Within HSE, Pt<sub>3</sub>PdTi<sub>4</sub>Ge<sub>4</sub> in P-43m, no. 215 is found to have a theoretical smallest direct gap of 1.371 eV.
Within r²SCAN, NbAsP in C2/m, no. 12 is found to have an energy of formation of -0.68 eV/atom.
Within ωB97X, Tl<sub>2</sub>La<sub>2</sub>SSe<sub>3</sub> in P3m1, no. 156 is found to have a theoretical smallest direct gap of 7.160 eV.
Within GGA-PBEsol, Rb<sub>4</sub>HCl<sub>2</sub>Br in P2/m, no. 10 is found to have a theoretical smallest direct gap of 3.659 eV.
Cu<sub>2</sub>AgMg in P4/mmm, no. 123 was studied in GGA-PBEsol, where its bulk modulus equals 107 GPa.
lithium hexafluorotitanate in P-31m, no. 162 was studied in HSE, where its theoretical band gap equals 6.86 eV.
Within WC, BiCdCs in P4/nmm, no. 129 is found to have a density of states within about 0.2 eV of the Fermi level of 0.133 states/eV per atom.
Within GGA-PBEsol, Rb2ICl in Amm2 is found to have an energy of formation of -1.78 eV/atom.
isoferroplatinum (Pt<sub>3</sub>Fe) was studied in r²SCAN (remark: not the ground state; without LO-TO splitting), where its top optical phonon equals 187 cm-1.
Within HSE03, GaFe<sub>3</sub>Si<sub>2</sub> in P6/mmm, no. 191 ((0001) plane strained biaxially by -1.6%) is found to have a volume of 13.7 Å³/atom.
Rh<sub>6</sub>W<sub>2</sub>MoMg<sub>3</sub> in Cmmm, no. 65 was studied in SevenNet-l3i5 (machine-learned potential) (remark: doubtful: it relaxed to a cell whose proportions differ from the given one's by over 8%), where its highest zone-centre vibration of the computed cell equals 306.2 cm⁻¹ and its energy of mixing from MgWRh2 and MgMoRh2 in the P4/mmm structure equals -11.30 meV/atom.
Within PET-MAD-S 1.6 (machine-learned potential), Al<sub>2</sub>Cu<sub>3</sub>Y in Cmmm, no. 65 is found to have a lowest optical phonon at the zone centre (negative if imaginary) of 87.74 cm⁻¹.